Computed values

We ran optB88-vdW//rev-vdW-DF2 on the CHCHCCC* fragmentation step giving CHCHC* + C2* on a NiSi(111) slab with an Ni/Si mixed termination (remark: the same calculation in rev-vdW-DF2 missed its lab check; the surface itself rearranges) and found that its activation barrier from the adsorbed reactant is 1.73 eV.
We ran RPBE on r²SCAN geometries on vacancy-mediated Mn diffusion in WC [P-6m2] (replacing tungsten, paired with a vacancy on the W sublattice, rich limits from elemental solids or vacancy formation energy falling to zero, secondary compounds ignored) (remark: the same calculation in r2SCAN missed its lab check; diffusion in real samples may be far faster) and found that its activation energy of diffusion with equilibrium vacancies (W-rich) is 9.62 eV and its activation energy of diffusion with equilibrium vacancies (C-rich) is 9.21 eV.